Calculations on the LaZn<sub>5</sub>Ga<sub>2</sub>(010) surface in Immm, No. 71 (film 14.1 angstroms in thickness) with DFT-r2SCAN yield a surface energy of 1.05 J/m². Calculations on the (101) surface of Nb4MoGe3 in I4/mcm (6.8 Å film) with DFT-HSE06 (remark: doubtful: it includes the strain energy of another functional's geometry) yield a surface energy of 2.11 J/m².